r2SCAN+rVV10 predicts that Al4As2S3(010) surface (space group Cmc21) has a surface energy of 0.74 J/m².
r²SCAN gives Pt11Ni13(101) surface (space group I4/mmm) a surface energy of 2.11 J/m².